Computed values

Crystal, Symmetry, Case, Method, Result, lab value
Ag2SrSiS4, "I-42m, #121", -, PBE, mass density 4.26 g/cc; energy above the convex hull of competing phases -12 meV atom⁻¹; E_coh per atom 3.80 eV atom⁻¹, "density 4.379 g/cm³ (tetragonal, X-ray density)"
MgCoSb, F-43m, -, r²SCAN, E_form -0.11 eV atom⁻¹, -
Cs-Ca-Bi compound CsCaBi, "P63/mmc, #194", -, HSE06, calculated min. direct gap 0.65 eV, -
Rb3PdH5 (rubidium palladium hydride), "P4/mbm, #127", -, r²SCAN, E_form -0.33 eV atom⁻¹, -
SrAlSi (strontium aluminum silicide), "P-6m2, #187", -, PBE, average volume per atom 24.9 Å³/atom, -
Pb2P2Se6 (lead hexaselenohypodiphosphate), "P21/c, #14", -, HSE06+D3, net magnetic moment μ 0.00 μB/atom, -
Cs6CoSe2Br5, "I-4m2, #119", -, r²SCAN, E_form -1.63 eV atom⁻¹, -
Tl2CrO4 (thallium chromate), "C2/m, #12", spin polarization neglected, PBE, mass density 6.28 g/cc; E_coh per atom 4.43 eV atom⁻¹, Tl2CrO4 (Pnma): density 6.91 g/cm³
calcite-type scandium borate, "R-3c, #167", -, an optimally tuned hybrid (PBE-based), calculated Eg^dir − Eg (optimally tuned hybrid) 0.00 eV; tuned short-range exact-exchange mixing parameter 32.0 %; spread Ω of the Wannier function used in the optimal tuning 0.92 Å², -
LiMgN (lithium magnesium nitride), "P3m1, #156", -, r²SCAN, mass density 2.42 g/cc; energy above the convex hull of competing phases 29 meV atom⁻¹; E_coh per atom 3.44 eV atom⁻¹, LiMgN (antifluorite type): density 2.41 g/cm³
Gd2FeC2Br, "Amm2, #38", -, r2SCAN+rVV10, average volume per atom 17.6 Å³/atom, -
AuSnF8, C2/m, -, r²SCAN, mass density 5.63 g/cc; energy above the convex hull of competing phases 62 meV atom⁻¹; E_coh per atom 3.13 eV atom⁻¹, -